| formula | symmetry | functional | remark | bulk elastic modulus [GPa] |
|---|---|---|---|---|
| Li2PdH4 | I4/mmm | PBEsol | - | 33 |
| In3GaN2As2 | Cm | PET-MAD-S 1.6+D3(BJ) (machine-learned potential) | - | 92 |
| BaSrMg4Ag6 | P6/mmm | PET-OMat-S (machine-learned potential) | - | 46 |
| InGaAlP3 | C2221 | PET-OMAD-S+D3(BJ) (machine-learned potential) | - | 80 |
| BaSiS3 | C2/m | MACE-MPA-0 (machine-learned potential) | - | 27 |
| Fe2As2O7 | C2/m | PET-OMat-S (machine-learned potential) | doubtful: it relaxed to a cell whose proportions differ from the given one's by over 8% | 105 |
| Au2In2Te3Se | P1 | PBEsol | - | 26 |
| InGa3AsBi3 | Amm2 | PBEsol | - | 44 |